{"formula": "diamond cubic Si", "sg": "Fd-3m", "case": "neutral H interstitial, 32-atom cell, from the pure elements", "xc": "PBEsol", "energy of formation [eV]": 1.4}
{"formula": "TiTaSi4", "sg": "Amm2", "case": "neutral Si vacancy (site 3 of 4), 30-atom cell", "xc": "PBEsol", "density of states N(E) averaged over approximately E_F ± 0.4 eV [states/eV per atom]": 0.307}